Calculations on calcium-site lanthanum (La_{Ca}) in CaPd4P2 (P4_2/mnm) (25% La doping) with DFT (r2SCAN) yield a unit cell dimension a of 7.832 angstrom, a unit-cell parameter c of 3.706 angstrom, an average of the 20 shortest interatomic distances from the doping site of 3.313 angstrom and a relative change in mean atomic volume of 1.127 %.